Calculated properties

* YBS3O12 (C2/c), Zr on Y's site: r2SCAN with HSE06 band edges emission linewidth at room temperature for hole capture by the 0 charge state 0.77 eV
* dicalcium ruthenate (Ca$_{2}$RuO$_{4}$) (Pbca): r²SCAN heat of formation -2.38 eV per atom
* bixbyite indium(III) oxide, vacancy–Zn complex (V$_{In}$–Zn$_{In}$): r²SCAN (remark: the host may rearrange around Zn_In–v_In(+1); the host may rearrange around v_In(+1)) binding energy E$_{b}$ for Zn$_{In}$ (q = 0) + V$_{In}$ (q = +1) ⇌ (Zn$_{In}$–V$_{In}$) (q = +1) (isolated defects minus complex) 0.87 eV
* 4H-silicon carbide (P6$_{3}$mc), Sc–Cl complex (Sc$_{Si}$–Cl$_{C}$): HSE M$_{tot}$ (q = +2) 0 μB, M$_{tot}$ (q = +1) 1 μB, M$_{tot}$ (q = 0) 0 μB, M$_{tot}$ (q = -1) 1 μB, M$_{tot}$ (q = -2) 0 μB